Simulation summary

As measured, the (100) surface of Si (Fd-3m) has a surface energy of 1.36 J/m² (diamond, single crystal, (100) face). When diamond cubic silicon(100) surface is calculated with DFT (r2SCAN), the surface energy is 1.5 J/m2.
When Zr8N5 in P-4m2, No. 115 is calculated with DFT (r2SCAN), the net moment is 0.0 μB/atom.
When NaLiMoO4 in Pnma is calculated with DFT (r2SCAN), the electronic permittivity by r2SCAN is 2.76.
We ran DFT (r2SCAN) on Cu2La2BaO6 in I4/mmm, No. 139 and found that its largest atomic moment is 0.49 μB, its magnetisation is 0.00 T and its lead of parallel spins over the best other order is -69 meV per magnetic atom.
We ran r2SCAN+rVV10 on the (102) surface of Ca2PdH4 in I4/mmm and found that its surface energy is 0.8 J/m2.
When CdNa2Br2F2(112) surface in I4/mmm, No. 139 is calculated with r2SCAN+rVV10, the semilocal ionisation energy is 7.14 eV and the semilocal electron affinity is 3.49 eV.
When Sn3Y7C2 in I4/mmm, No. 139 is calculated with DFT (r2SCAN), the volume is 25 Å³/atom.
When a H self-interstitial in OsBa2H6 in Fm-3m, No. 225 is calculated with the study of a defect (r2SCAN, against HSE06's band edges), the defect's formation energy in mid-gap, under the growth that favours it is 0.98 eV.
When Li-doped ZnTe (10^16 cm⁻³) grown at 720 °C with an anion share of 1 is calculated with HSE (33% exact exchange) defect energies in mass action, the log10 of the holes per cm³ is 17.23 and the log10 of the compensating charge per cm³ is 12.35.
When sodium tetrachlorozincate in Fd-3m, No. 227 is calculated with hybrid DFT (HSE06), the computed least direct gap is 5.70 eV.
When CaBa2B6O12(10-11) surface in R-3, No. 148 is calculated with r2SCAN+rVV10, the surface energy is 0.7 J/m2.
When GaN:(Cd–P) is calculated with VASP (PBE+U), the level above the valence edge is 0.9709 eV, the luminescence energy is 2.09 eV and the radiative electron capture coefficient is 0.521 10⁻¹³ cm³/s.
We ran rev-vdW-DF2 on PbCa2I6 in P-31m, No. 162 and found that its density is 4.73 g/cm³ and its energy above competing phases is -1 meV/atom.
When SnBaNa2Te4 in I-42m, No. 121 is calculated with hybrid DFT (HSE06), the computed least direct gap is 1.13 eV.
When threefold-coordinated oxygen vacancy adjacent to Si in polar HfO2 at Δμ(O) = −1.5 eV is calculated with hybrid DFT (HSE06), the relaxation energy of the first electron is 1.53 eV, the optical depth of the first electron is 3.28 eV, the correlation energy U is -0.603 eV and the binding energy is 1.28 eV.
When ThClF3 in Pnma, No. 62 is calculated with r2SCAN+rVV10, the volume is 16 Å³/atom.
When Co2EuP2 in I4/mmm, No. 139 is calculated with DFT (PBE), the net moment is 0.0 μB/atom.
When sodium orthotantalate in P2/c, No. 13 is calculated with DFT (r2SCAN), the volume is 12 Å³/atom.
When V2BiRb2CsO8 in P-3m1, No. 164 is calculated with hybrid DFT (HSE06), the computed band gap is 4.6 eV.
We ran B3LYP-D3(BJ) on BF(N1CC1)2 at 400 °C and found that its reaction energy on oxide is -0.50 eV.
We ran DFT (r2SCAN) on InIr2Th2 in P4/mbm, No. 127 and found that its energy of formation is -0.9 eV/atom.
When InP doped with zinc to a concentration of 1.1×10¹⁵ cm⁻³ at a strain of +0.55% is calculated with VASP (PBEsol), the binding energy is 33.7 meV, the rms radius is 2.99 nm and the freeze-out temperature is 68.2 K.
We ran HSE06, with the vacuum from r2SCAN+rVV10 on InBeF5(01-1) surface in P-1, No. 2 (against: InP) and found that its ionisation energy by HSE06 is 12.24 eV and its electron affinity by HSE06 is 4.52 eV.
When KRhP in P4/nmm is calculated with vdW-DF3-opt2, the energy of formation is -0.6 eV/atom.